DFT results

We ran DFT-PBEsol on Ni₂La₃ (I4/mmm) and found that its softest optical mode frequency at q = 0 (negative if unstable) is 26.24 1/cm.
When ordered Hg₀.₅Mg₀.₅S (R3m) is calculated with PET-OMAD-S (machine-learned potential), the softest optical mode frequency at q = 0 (negative if unstable) is 42.77 1/cm.
When Ni₃Pt₂Mn (Pmmm) is calculated with PET-OMat-S (machine-learned potential), the softest optical mode frequency at q = 0 (negative if unstable) is 62.59 1/cm.
We ran DFT-PBEsol on Fe₂MnB₄ (Immm) and found that its softest optical mode frequency at q = 0 (negative if unstable) is 160.9 1/cm.
When GaMo₄C₂P (P-6m2) is calculated with PET-OMat-S (machine-learned potential), the softest optical mode frequency at q = 0 (negative if unstable) is 82.46 1/cm.
We ran PET-MAD-S 1.6 (machine-learned potential) on Be₅Cd₃Te₈ (R3m) and found that its softest optical mode frequency at q = 0 (negative if unstable) is 18.35 1/cm.
We ran MACE-MPA-0 (machine-learned potential) on Hg₂SnMg₂S₅ (R3m) and found that its softest optical mode frequency at q = 0 (negative if unstable) is -71.18 1/cm.
We ran PET-OMAD-S (machine-learned potential) on Sn₂CuLu (P4/nmm) and found that its softest optical mode frequency at q = 0 (negative if unstable) is 45.96 1/cm.
When Pd₂Co₇Y₃ (R-3m) is calculated with SevenNet-0 (machine-learned potential), the softest optical mode frequency at q = 0 (negative if unstable) is 67.30 1/cm.
We ran DFT-PBEsol on AuNi₃Nb₈ (C2/m) and found that its softest optical mode frequency at q = 0 (negative if unstable) is 87.68 1/cm.
When TiTa₃Be₈ (Fmmm) is calculated with PET-OMat-S (machine-learned potential), the softest optical mode frequency at q = 0 (negative if unstable) is 32.22 1/cm.
We ran SevenNet-l3i5 (machine-learned potential) on Ta₅Sb (P2/m) (remark: doubtful: it relaxed to a cell whose proportions differ from the given one's by over 8%) and found that its softest optical mode frequency at q = 0 (negative if unstable) is 39.40 1/cm.